First-principles data

cubic RhScTe in F-43m, No. 216
functional: TPSSh
theoretical band gap: 1.01 eV